Simulation summary

* free-standing 2H-MoS2 monolayer with an adsorbed O atom: rev-vdW-DF2 favored charge state with the Fermi energy at the gap centre 0.00 e
* H-adatom-decorated Ti_W in isolated 1L 2H-WS2: r²SCAN+rVV10 favored charge state with the Fermi energy at the gap centre -1 e
* Cu_Se in free-standing monolayer 2H-MoSe2: HSE favored charge state with the Fermi energy at the gap centre 0.00 e, maximum stable charge state 1 e, lowest accessible stable charge state q -1 e
* free-standing 2H-WSe2 monolayer with an adsorbed Hf atom: HSE favored charge state with the Fermi energy at the gap centre 1 e, maximum stable charge state 1 e, lowest accessible stable charge state q 0.00 e
* Pd on N's site in free-standing monolayer h-BN: dielectric-dependent range-separated hybrid r²SCAN favored charge state with the Fermi energy at the gap centre 0.00 e, maximum stable charge state 1 e, lowest accessible stable charge state q -1 e
* free-standing 2H-MoTe2 monolayer with an adsorbed O atom: dielectric-dependent range-separated hybrid r²SCAN (remark: a charge is only barely stable) favored charge state with the Fermi energy at the gap centre 0.00 e, maximum stable charge state 0.00 e, lowest accessible stable charge state q -1 e